According to PET-OMAD-S (machine-learned potential), Ga5Sc4La (space group P4/mmm, No. 123) has a second-order elastic constant C44 of 64.55 GPa and a Poisson's ratio ν_H in the Hill approximation of 0.318.
According to PET-OMat-S (machine-learned potential), NiPd4 (space group I4/mmm, No. 139) has a second-order elastic constant C44 of 83.82 GPa, a Poisson's ratio ν_H in the Hill approximation of 0.357, a v_L (polycrystal) of 4.590 km s⁻¹, an isotropic aggregate V_S of 2.166 km s⁻¹ and a θ_D from the mean sound velocity of 297.9 K.
At the PET-OMat-S (machine-learned potential) level, Pd3Ir4V (space group I4/mmm, No. 139) shows a second-order elastic constant C44 of 149.0 GPa, a Poisson's ratio ν_H in the Hill approximation of 0.288, a v_L (polycrystal) of 5.045 km s⁻¹, an isotropic aggregate V_S of 2.754 km s⁻¹ and a θ_D from the mean sound velocity of 374.8 K.
According to MACE-MPA-0 (machine-learned potential), Mo8Nb (space group I4/mmm, No. 139) has a second-order elastic constant C44 of 79.97 GPa, a Poisson's ratio ν_H in the Hill approximation of 0.342, a v_L (polycrystal) of 6.713 km s⁻¹, an isotropic aggregate V_S of 3.294 km s⁻¹ and a θ_D from the mean sound velocity of 437.4 K.
According to MACE-MPA-0 (machine-learned potential), Pt9Fe2Mn (space group P4/mmm, No. 123) (remark: not the ground state) has a second-order elastic constant C44 of 113.5 GPa, a Poisson's ratio ν_H in the Hill approximation of 0.327, a v_L (polycrystal) of 4.549 km s⁻¹, an isotropic aggregate V_S of 2.306 km s⁻¹ and a θ_D from the mean sound velocity of 311.6 K.
At the PET-OMAD-S+D3(BJ) (machine-learned potential) level, LuLiTe2 (space group R-3m, No. 166) shows a second-order elastic constant C44 of 32.30 GPa, a Poisson's ratio ν_H in the Hill approximation of 0.259, a v_L (polycrystal) of 3.233 km s⁻¹, an isotropic aggregate V_S of 1.844 km s⁻¹ and a θ_D from the mean sound velocity of 209.1 K.
According to PET-OMat-S (machine-learned potential), WV4 (space group R-3m, No. 166) has a second-order elastic constant C44 of 43.59 GPa, a Poisson's ratio ν_H in the Hill approximation of 0.423, a v_L (polycrystal) of 4.998 km s⁻¹, an isotropic aggregate V_S of 1.828 km s⁻¹ and a θ_D from the mean sound velocity of 256.5 K.
According to MACE-MPA-0 (machine-learned potential), Sn3NiCo2La3 (space group P-62m, No. 189) has a second-order elastic constant C44 of 45.39 GPa, a Poisson's ratio ν_H in the Hill approximation of 0.296, a v_L (polycrystal) of 3.852 km s⁻¹, an isotropic aggregate V_S of 2.074 km s⁻¹ and a θ_D from the mean sound velocity of 246.9 K.
At the SevenNet-l3i5 (machine-learned potential) level, Cu4MnY2As3 (space group P-4m2, No. 115) shows a second-order elastic constant C44 of 25.92 GPa, a Poisson's ratio ν_H in the Hill approximation of 0.364, a v_L (polycrystal) of 4.407 km s⁻¹, an isotropic aggregate V_S of 2.038 km s⁻¹ and a θ_D from the mean sound velocity of 265.2 K.
According to r2SCAN, rock-salt SrO has a second-order elastic constant C44 of 54.81 GPa, a Poisson's ratio ν_H in the Hill approximation of 0.236, a v_L (polycrystal) of 5.902 km s⁻¹, an isotropic aggregate V_S of 3.469 km s⁻¹ and a θ_D from the mean sound velocity of 442.8 K. Measurements on SrO (Fm-3m) find a C44 of 59 GPa (rock salt, single crystal), a Poisson's ratio of 0.21 (cubic, polycrystal, 293 K), a longitudinal speed of sound of 5.674 km/s (rock salt, single crystal, 300 K, Hill average from single-crystal constants, ultrasonic pulse), a transverse speed of sound of 3.49 km/s (240 K, Hill average of single-crystal elastic constants) and a Debye temperature of 446 K (rock salt, calorimetric, from very high temperature heat capacity).
According to EAM (force field), Pd2Cu3Ni2 (space group R3m) has a second-order elastic constant C44 of 36.20 GPa, a Poisson's ratio ν_H in the Hill approximation of 0.362, a v_L (polycrystal) of 4.436 km s⁻¹, an isotropic aggregate V_S of 2.064 km s⁻¹ and a θ_D from the mean sound velocity of 296.7 K.
At the MACE-MPA-0 (machine-learned potential) level, Sc4RuAu2Ga (space group R-3m) shows a second-order elastic constant C44 of 32.58 GPa, a Poisson's ratio ν_H in the Hill approximation of 0.325, a v_L (polycrystal) of 4.100 km s⁻¹, an isotropic aggregate V_S of 2.087 km s⁻¹ and a θ_D from the mean sound velocity of 262.1 K.
At the SevenNet-0 (machine-learned potential) level, Cu2AgCo2 (space group R-3m, No. 166) shows a second-order elastic constant C44 of 30.48 GPa, a Poisson's ratio ν_H in the Hill approximation of 0.367, a v_L (polycrystal) of 4.774 km s⁻¹, an isotropic aggregate V_S of 2.190 km s⁻¹ and a θ_D from the mean sound velocity of 313.2 K.
According to PET-OMAD-S+D3(BJ) (machine-learned potential), BiGaSeO6 (space group P312) has a second-order elastic constant C44 of 76.71 GPa, a Poisson's ratio ν_H in the Hill approximation of 0.304, a v_L (polycrystal) of 5.888 km s⁻¹, an isotropic aggregate V_S of 3.122 km s⁻¹ and a θ_D from the mean sound velocity of 456.0 K.
At the PBEsol level, Cd3HgS3Te (space group P3m1, No. 156) shows a second-order elastic constant C44 of 12.26 GPa, a Poisson's ratio ν_H in the Hill approximation of 0.373, a v_L (polycrystal) of 3.554 km s⁻¹, an isotropic aggregate V_S of 1.598 km s⁻¹ and a θ_D from the mean sound velocity of 178.4 K.
At the PET-MAD-S 1.6 (machine-learned potential) level, MgTi3Zr3Hf (space group P3m1, No. 156) shows a second-order elastic constant C44 of 21.98 GPa, a Poisson's ratio ν_H in the Hill approximation of 0.365, a v_L (polycrystal) of 4.292 km s⁻¹, an isotropic aggregate V_S of 1.979 km s⁻¹ and a θ_D from the mean sound velocity of 240.8 K.
According to MACE-MPA-0 (machine-learned potential), Zn3HgCdSe5 (space group R3m, No. 160) has a second-order elastic constant C44 of 14.54 GPa, a Poisson's ratio ν_H in the Hill approximation of 0.336, a v_L (polycrystal) of 3.548 km s⁻¹, an isotropic aggregate V_S of 1.763 km s⁻¹ and a θ_D from the mean sound velocity of 198.1 K.
At the HSE06+D3 level, AuCN (space group R3m, No. 160) shows a second-order elastic constant C44 of -0.56 GPa.
According to PET-OMat-S (machine-learned potential), SnGa2Te (space group I-42d, No. 122) has a second-order elastic constant C44 of 24.19 GPa, a Poisson's ratio ν_H in the Hill approximation of 0.271, a v_L (polycrystal) of 3.453 km s⁻¹, an isotropic aggregate V_S of 1.936 km s⁻¹ and a θ_D from the mean sound velocity of 203.3 K.
According to PET-OMat-S (machine-learned potential), Ag9InSn2 (space group P-6m2) has a second-order elastic constant C44 of 10.39 GPa, a Poisson's ratio ν_H in the Hill approximation of 0.419, a v_L (polycrystal) of 3.077 km s⁻¹, an isotropic aggregate V_S of 1.150 km s⁻¹ and a θ_D from the mean sound velocity of 143.6 K.
At the vdW-DF-cx level, Bi2CF2 (space group P-3m1) shows a second-order elastic constant C44 of 42.93 GPa and a Poisson's ratio ν_H in the Hill approximation of 0.312.
At the SevenNet-l3i5 (machine-learned potential) level, GaAg3Ca2 (space group R-3m, No. 166) shows a second-order elastic constant C44 of 16.08 GPa, a Poisson's ratio ν_H in the Hill approximation of 0.343, a v_L (polycrystal) of 3.744 km s⁻¹, an isotropic aggregate V_S of 1.832 km s⁻¹ and a θ_D from the mean sound velocity of 219.3 K.
At the SevenNet-l3i5 (machine-learned potential) level, ordered Cd0.75Zn0.25Te (space group R3m, No. 160) shows a second-order elastic constant C44 of 11.52 GPa, a Poisson's ratio ν_H in the Hill approximation of 0.338, a v_L (polycrystal) of 3.142 km s⁻¹, an isotropic aggregate V_S of 1.556 km s⁻¹ and a θ_D from the mean sound velocity of 159.5 K.
According to PET-OMAD-S (machine-learned potential), ordered Hg0.5Zn0.5Te (space group P63mc, No. 186) has a second-order elastic constant C44 of 13.92 GPa, a Poisson's ratio ν_H in the Hill approximation of 0.346, a v_L (polycrystal) of 3.028 km s⁻¹, an isotropic aggregate V_S of 1.468 km s⁻¹ and a θ_D from the mean sound velocity of 156.0 K.